First-principles data

According to DFT (LDA), ordered W0.5Mo0.5S1.75Se0.25 (Pm, No. 6) (-0.5% biaxial strain in the (001) plane) has a hole conductivity effective mass (directional harmonic mean) of 0.739 mₑ.